First-principles data

Calculations on BeMgS4Zn2 (P3m1) with hybrid DFT (HSE06) (remark: without LO-TO splitting) yield a top zone-centre optical mode of 596 cm⁻¹.

Calculations on CsLiSe (P-6m2) with MACE-MPA-0 (machine-learned potential) yield a formation enthalpy of -1.13 eV per atom.